Computed values

HSE06 predicts that a P atom occupying an O lattice site (P_O) in rutile germanium oxide (#136) (with the pure elements as reservoirs) (remark: an unsure finite-size correction; not checked against measurements) has a formation energy in the +7 charge state with the Fermi level at the valence band maximum of -6.21 eV.
r²SCAN+rVV10 with HSE06 band edges + a hydrogenic model with r²SCAN's band mass predicts that an Ag atom occupying a Bi lattice site (Ag_Bi) in monoclinic BiSbTe3 (#10) (an ordered alloy, in the growth that favours it most, with chemical potentials relative to the elements of -0.12 eV for Ag and -0.67 eV for Bi) (remark: an unsure finite-size correction; not checked against measurements) has a formation energy in the 0 charge state with the Fermi level at the valence band maximum of 0.61 eV and a formation energy in the -1 charge state with the Fermi level at the valence band maximum of 0.61 eV.
r²SCAN with HSE06 band edges predicts that an interstitial N atom (N_i) in zircon (ZrSiO4) (in the growth that favours it most, with chemical potentials relative to the elements of -1.03 eV for N) (remark: a lower state may be missing; not checked against measurements) has a formation energy in the +3 charge state with the Fermi level at the valence band maximum of 0.09 eV, a formation energy in the +2 charge state with the Fermi level at the valence band maximum of 2.91 eV, a formation energy in the 0 charge state with the Fermi level at the valence band maximum of 6.42 eV, a formation energy in the -1 charge state with the Fermi level at the valence band maximum of 9.36 eV and a formation energy (EF = Eg/2) of 6.14 eV.
HSE06 predicts that a Ce atom occupying a Si lattice site (Ce_Si) in β-trisilicon tetranitride (with the pure elements as reservoirs) (remark: a hybrid suits this metal reservoir poorly; not checked against measurements) has a formation energy in the -2 charge state with the Fermi level at the valence band maximum of 10.84 eV.